First-principles data

In5AlAs2Sb4 (P3m1) by PET-OMAD-S (machine-learned potential) => enthalpy of formation -0.10 eV atom⁻¹